r2SCAN+rVV10 gives titanium nitride (Ti₁₆N₁₇) [P-6m2] a ΔHf of -1.91 eV per atom.

r2SCAN+rVV10 gives Sr₂Pt₂In intermetallic [C2/c] a crystal density of 9.12 g/cm3, an energy relative to the most stable decomposition products of -37 meV per atom, a crystal binding energy relative to isolated atoms of 4.65 eV per atom and a N(EF) of 0.34 per eV per atom.

DFT-r2SCAN gives yttrium scandium antimonide (YScSb) [P4/nmm] a volume of 25.7 Å3/atom.

DFT-r2SCAN predicts that Ag₉MgRu₁₀Sc₁₀Zr₅ [I4] has an incompressibility of 129 GPa.

RPBE predicts that the (0001) facet of nickel tin germanide (Ni₃SnGe) [R-3m] (slab: large) has a RPBE adsorption energy of H of -0.27 eV, a RPBE adsorption energy of Cl of -0.50 eV and a hydrogen adsorption energy minus chlorine adsorption energy calculated with the RPBE functional of 0.23 eV.

DFT-r2SCAN predicts that MoOsBe [Ima2] has a ΔHf of -0.24 eV per atom.

DFT-r2SCAN gives zirconium lead carbide (Zr₄Pb₃C₂) [P6₃/mmc] a ΔHf of -0.64 eV per atom.

DFT-HSE06 gives BiS₆Sb₃ [P2₁/m] a calculated min. direct gap of 1.63 eV.

r2SCAN+U+rVV10 gives tantalum vanadium oxide (TaVO₅) [P2/c] a total magnetic moment per atom of 0.00 μB/atom.

DFT-r2SCAN predicts that a BaNaO₆TaTi(1 1 0) slab [F-43m] has a specific surface energy of 1.23 J/m².

DFT-PBEsol gives titanium vanadium cobalt oxide (Ti₃VCo₂O) [Fd-3m] a crystal density of 6.54 g/cm3, an energy relative to the most stable decomposition products of -47 meV per atom and a N(EF) of 1.29 per eV per atom.

DFT-r2SCAN predicts that Al2(CN2)3 [R-3c] has a volume of 10.6 Å3/atom.

DFT-HSE06 predicts that ordered NaBa₁.₅Ca₂.₅B₃N₆ [P2/m] has a calculated min. direct gap of 3.46 eV and a calculated SOC-corrected band gap of 3.38 eV.

r2SCAN+U gives iron aluminum vanadium oxide (FeAlV₂O₈) [C2/m] an incompressibility of 111 GPa.

r2SCAN+rVV10 gives As₄GeLiSi₃ [C2/m] an incompressibility of 30 GPa.

r2SCAN+rVV10 predicts that a FGaH₂O₂(1 0 0) slab [P2₁2₁2₁] (against: InP) (remark: about 0.6 eV more on a face of like energy) has an ionization energy (IE) calculated with a semilocal XC functional of 8.55 eV and a χ (semilocal DFT) of 3.79 eV.